At the PBEsol level, tetragonal VTiO4(100) (space group I-4m2, #119) (film thickness 5.6 Å) shows a DOS near E_F (about ±0.2 eV) of 0.327 states/eV per atom, a spin polarization ratio near the Fermi energy of 81.74 % and a maximum local spin moment of 0.795 μ_B.
According to PBEsol, B2 CoHf(110) (film thickness 11.0 Å) (remark: not the ground state) has a DOS near E_F (about ±0.2 eV) of 0.775 states/eV per atom and a maximum local spin moment of 0.000 μ_B.
At the r²SCAN level, rhombohedral Zr2Hf2CN3(11-20) (space group R3m, #160) (film thickness 8.1 Å) shows a DOS near E_F (about ±0.2 eV) of 0.403 states/eV per atom.
According to r²SCAN, orthorhombic NiHfSi2(100) (space group Pmn21, #31) (film thickness 3.8 Å) has a DOS near E_F (about ±0.2 eV) of 0.362 states/eV per atom.